## orthorhombic TaNb12Al3 (space group Pmmm, No. 47)
r2SCAN results
states at the Fermi level per eV per atom of its element (Ta 5d): 0.73
states at the Fermi level per eV per atom of its element (Nb 4d): 1.16
states at the Fermi level per eV per atom of its element (Al 3p): 0.31

## monoclinic Ba3Ag2Al4 (space group C2/m, No. 12)
r2SCAN results
plasma frequency: 2.41 eV
rms Fermi velocity: 3.22 ×10⁵ m/s
resistivity times mean free path: 29.0 ×10⁻¹⁶ Ω m²
lowest plasma frequency: 1.80 eV
highest plasma frequency: 3.13 eV
resistivity times mean free path along best axis: 17.4 ×10⁻¹⁶ Ω m²

## monoclinic C10H12CdO8 (space group C2/c, No. 15)
r2SCAN+rVV10 results
mean Bader basin volume (Cd): 15.7 Å³
mean Bader basin volume (H): 4.6 Å³
mean Bader basin volume (C): 8.3 Å³
mean Bader basin volume (O): 15.7 Å³

## monoclinic Ce2AlGe6 (space group C2/m, No. 12)
r2SCAN results
formation energy: -0.49 eV per atom

## CuIn2Se3S (space group P1)
r2SCAN+rVV10 results
elastic constant (C24): 0.5 GPa
elastic constant (C25): 0.6 GPa
elastic constant (C26): -2.8 GPa
elastic constant (C34): 0.7 GPa
elastic constant (C35): 1.2 GPa
elastic constant (C36): -0.9 GPa

## orthorhombic V12Ga3Sn (space group Pmmm, No. 47)
r2SCAN results
magnetic moment: 0.00 μB per atom

## orthorhombic Mn5Fe5Si2C2 (space group Cmcm, No. 63)
r2SCAN results
mean Bader basin volume (Mn): 11.4 Å³
mean Bader basin volume (Fe): 10.2 Å³
mean Bader basin volume (Si): 13.9 Å³
mean Bader basin volume (C): 9.2 Å³

## trigonal TlBaVF6 (space group P3m1, No. 156)
r2SCAN+U results
field gradient Vzz (Tl): 0.096 ×10²¹ V/m²
field gradient's asymmetry (Tl): 0.00
field gradient Vzz (Ba): -3.37 ×10²¹ V/m²
field gradient's asymmetry (Ba): 0.00
quadrupole coupling size (Ba): 19.2 MHz
highest NQR line (Ba): 9.62 MHz